- Zn atom dissolved interstitially in amorphous GeO2, in the 0 charge state, mean over the most stable site of each cell: r²SCAN+rVV10 on r²SCAN geometries (remark: not checked against measurements; a learned potential made the glass) solution energy referenced to bulk Zn -0.51 eV, insertion energy relative to an isolated Zn atom -2.19 eV
- MoP [P-6m2], Rh on Mo's site, rich limits set by the pure elements or spontaneous vacancies, ignoring other compounds: optB86b-vdW on r²SCAN geometries (remark: not checked against measurements) dissolution energy of Rh from bulk Rh (Mo-rich) 1.15 eV, dissolution energy of Rh from bulk Rh (P-rich) -0.22 eV
- TaN [P-62m, hexagonal], Ru at an interstitial site (Ru_i): optB86b-vdW on r²SCAN geometries (remark: not checked against measurements; may not be converged with the cell's size) solution energy of Ru relative to bulk Ru 7.65 eV
- VN [P-6m2, hexagonal], substitutional Ni impurity at the N site (Ni_N), rich limits from the elemental reference phases or the onset of spontaneous vacancy formation, neglecting secondary compound phases: optB86b-vdW on r²SCAN geometries (remark: not checked against measurements) dissolution energy of Ni from bulk Ni (V-rich) 4.84 eV, dissolution energy of Ni from bulk Ni (N-rich) 7.58 eV
- an extra Mo atom in amorphous TiSi2O6, charge +3, Fermi level at mid-gap, mean over cells' lowest sites: DD-PBE0 on r²SCAN geometries (remark: not checked against measurements; a learned potential made the glass) insertion energy relative to an isolated Mo atom -4.91 eV
- an extra P atom in amorphous WSi2, relaxed from the largest voids, mean over sites: r2SCAN meta-GGA (remark: not checked against measurements; a learned potential made the glass) solution energy referenced to bulk P 0.32 eV
- a-Y2Si2O7, one H2 molecule, site of lowest insertion energy in one supercell, nearest atom of the unperturbed glass 2.5 Å from its center, tightest contact H–O 2.17 Å: r²SCAN+rVV10 (remark: not checked against measurements; a learned potential made the glass) E(host + dissolved gas) − E(host) − E(free gas) -0.22 eV, zero-point energy (ZPE) contribution to the energy of solution 0.16 eV
- AlRh [Pm-3m, cubic], substitutional Ti impurity at the Rh site (TiRh), rich limits from the elemental reference phases or the onset of spontaneous vacancy formation, neglecting secondary compound phases: RPBE on r²SCAN geometries (remark: not checked against measurements) dissolution energy of Ti from bulk Ti (Rh-rich) 1.98 eV, dissolution energy of Ti from bulk Ti (Al-rich) 0.39 eV
- IrSi [Pnma, orthorhombic], substitutional Hf impurity at the Ir site (HfIr): RPBE on r²SCAN geometries (remark: not checked against measurements) heat of solution of hafnium (references: bulk Hf and bulk Ir) 0.33 eV
- ScAl [Pm-3m], Os on Sc's site, rich limits set by the pure elements or spontaneous vacancies, ignoring other compounds: r2SCAN meta-GGA (remark: not checked against measurements) dissolution energy of Os from bulk Os (Sc-rich) 1.08 eV, dissolution energy of Os from bulk Os (Al-rich) 0.09 eV
- NbC [Fm-3m, cubic], V_Nb–O complex, O coordinated to 5 Nb, host C displaced off-site, vacancy formation energy included, O from H2O releasing H2, removed Nb referenced to elemental Nb: r²SCAN+rVV10 on rescaled r²SCAN geometries (remark: not checked against measurements; the defect's cell may have distorted, which slightly raises its energy) heat of solution without zero-point correction 4.67 eV, E_sol incl. r2SCAN ZPE 4.43 eV
- TiN [Fm-3m, cubic], C at an interstitial site (C_i), most stable, C replaces an N atom and kicks it out, 1 N around C, host N displaced off lattice sites, C chemical potential from bulk diamond: r2SCAN meta-GGA (remark: not checked against measurements) heat of solution without zero-point correction 5.62 eV
- PtAl2 [Fm-3m], Pd on Pt's site, rich limits set by the pure elements or spontaneous vacancies, ignoring other compounds: optB86b-vdW on r²SCAN geometries (remark: not checked against measurements) dissolution energy of Pd from bulk Pd (Pt-rich) 0.83 eV, dissolution energy of Pd from bulk Pd (Al-rich) -1.83 eV
- AlTi2N [P6_3/mmc, hexagonal], substitutional Hf impurity at the Ti site (HfTi): optB86b-vdW on r²SCAN geometries (remark: not checked against measurements) heat of solution of hafnium (references: bulk Hf and bulk Ti) 0.47 eV
- Nb2N [P-31m, trigonal], substitutional Li impurity at the Nb site (LiNb), rich limits from the elemental reference phases or the onset of spontaneous vacancy formation, neglecting secondary compound phases: PBEsol on r²SCAN geometries (remark: not checked against measurements) dissolution energy of Li from bulk Li (Nb-rich) 1.32 eV, dissolution energy of Li from bulk Li (N-rich) -0.28 eV
- Ni3Si [Pm-3m], Li on Si's site, rich limits set by the pure elements or spontaneous vacancies, ignoring other compounds: PBEsol on r²SCAN geometries (remark: not checked against measurements) dissolution energy of Li from bulk Li (Ni-rich) 0.21 eV, dissolution energy of Li from bulk Li (Si-rich) 2.32 eV